First-principles data

According to DFT-PBE, the (11-20) surface of Li2MgSnGe2 (R3m) (4.5 Å film) has a surface energy per unit area of 0.5 J m⁻².
According to DFT (LDA), Al$_{Si}$ in CaMnSi (P4/nmm) (x_Al = 12.5%) has a density of states within about 0.4 eV of the Fermi energy of 0.812 states/eV per atom, a DOS spin polarization near E$_{F}$ of -17.21 %, a total magnetic moment per cell of 14.08 μ_B and a maximum spin magnetic moment on a single atom of 1.938 μ_B.
According to SevenNet-0 (machine-learned potential), Sr5SbP2O12 (P2/m) has a max. Γ phonon freq. (computed cell) of 781.2 cm^-1.
According to DFT-PBE, O$_{N}$ (site 2 of 4) in MgZnSi$_{2}$N$_{4}$ (P2$_{1}$) (site fraction 1/16) has a lattice constant a of 5.301 angstrom, a cell parameter along the b axis of 5.079 angstrom, a lattice constant c of 6.467 angstrom, an average of the 2 shortest interatomic distances from the doping site of 1.735 angstrom and a ΔV$_{atom}$/V$_{atom}$ of 1.702 %.
According to HSE06@PBE, the (110) surface plane of zincblende gallium nitride (t$_{film}$ = 6.4 Å) has a calculated E$_{g}$ of 2.8 eV. Experimentally, bulk GaN (zincblende, F-43m) has a band gap of 3.3 eV (0 K).
According to HSE06@PBE, a freestanding sheet of ordered WSe$_{1.5}$S$_{0.5}$ (Cm) (1 monolayer) has a calculated E$_{g}$ of 2.1 eV.
According to revTPSS, Pb$_{Li}$ in HT-lithium cobalt oxide (site fraction 1/7) has a total magnetic moment per cell of 1 μ_B and a maximum spin magnetic moment on a single atom of 0.165 μ_B.
According to DFT-PBE, SnSi5C6 (P31m) has a bulk modulus B$_{0}$ of 196 GPa.